PBEsol run on Nb1 Pt8 in I4/mmm finished: computed band gap = 0.0 eV
r2SCAN run on Ti3TaIn2 in P-3m1 finished: computed band gap = 0.0 eV
HSE06 run on Cd1 Hg1 Se1 Te3 Zn2 in Pm finished: computed band gap = 1.3 eV
GW (G0W0@r²SCAN) run on In5PAs4 in Imm2, (010) surface, 10.7 Å film finished: computed band gap = 1.7 eV
LDA run on Ag1 Fe2 Pd6(100) surface in C2/m, 8.1 Å film finished: computed band gap = 0.0 eV
r²SCAN-L run on Mg2 Sc1 Zn1(110) surface in P4mm, 13.3 Å film finished: computed band gap = 0.0 eV
HISS+SOC run on Ge1 Se1 Sn2 Te3 in Cm finished: computed band gap = 0.0 eV
r2SCAN run on Hf4Ru3Ir, (100) film, about 11 Å thick ({110} on the underlying cubic axes), with Pt for the outermost Ru finished: computed band gap = 0.0 eV
HISS+SOC run on Br6 Cd1 In1 Tl1, thin (11-20)-oriented layer, about 10 Å thick, with I for the outermost Br finished: computed band gap = 3.6 eV
HSE06 run on Ti3In2 in R-3m, (10-11) surface, 3.9 Å film finished: computed band gap = 0.0 eV
PBEsol+SOC run on Si2 Ti2 V1(100) surface in P4/mbm, 6.4 Å film finished: computed band gap = 0.0 eV
r2SCAN run on Sb4 Sc5 Te1 in I4/m finished: computed band gap = 0.0 eV
SG4 run on C2 In1 Nb4 Ni1(11-20) surface in P-6m2, 7.8 Å film finished: computed band gap = 0.0 eV
HISS+SOC run on TaIrCo in P63/mmc, (10-10) surface, 11.0 Å film finished: computed band gap = 0.0 eV
HSE06 run on Al1 Rh2 Ta1(110) surface in P4/mmm, 10.2 Å film finished: computed band gap = 0.0 eV
HLE17 run on beta-TaNO(110) surface in P2_1/c, 10.5 Å film finished: computed band gap = 2.0 eV; vs measured: bulk TaNO (P21/c): band gap = 2.4 eV (powder, metal-loaded photocatalyst)
HISS run on Rh5CuAl4 in P4/mmm, (110) surface, 4.2 Å film finished: computed band gap = 0.0 eV
HSE06 run on Ge1 Pd1 Pt2 in C2/m finished: computed band gap = 0.0 eV
HSE06 run on In3 Lu3 Se1 Te5 in Cm finished: computed band gap = 0.7 eV
HISS run on InAl3BAs5 in R3m finished: computed band gap = 0.5 eV
HSE06 run on O1 Sb2 Sr4 in I4mm finished: computed band gap = 1.6 eV
HSE06 run on Co1 Pt1 W2(100) surface in I4/mmm, 7.5 Å film finished: computed band gap = 0.0 eV
HSE06 run on Nb2Ir2GaBi in I-42d finished: computed band gap = 1.1 eV
HSE06 run on Mo1 Nb2 W2(110) surface in Fmm2, 7.8 Å film finished: computed band gap = 0.0 eV